DFT results

## zinc blende gallium monoarsenide (space group F-43m), substitutional Ni impurity at the Ga site (Ni_Ga), neutral charge state, spin magnetic moment 3 μ_B
r2SCAN results
on-site IFC of Ni (softest axis): 8.9 eV/Å²
on-site IFC of Ni (intermediate axis): 9.1 eV/Å²
on-site force constant of Ni along the stiffest direction: 9.1 eV/Å²

## 4H-carborundum, substitutional Ni impurity at the Si site (Ni_Si), 4H phase, h site of the Si sublattice, -2 charge state, spin moment 2 μ_B
PBEsol results
remark: from a small supercell, whose images affect the defect strongly; the force constants are rough; sensitive to a small gap between the defect's levels; one k-point may split these falsely by several percent
on-site IFC of Ni (softest axis): 10.8 eV/Å²
on-site IFC of Ni (intermediate axis): 12.0 eV/Å²
on-site force constant of Ni along the stiffest direction: 12.1 eV/Å²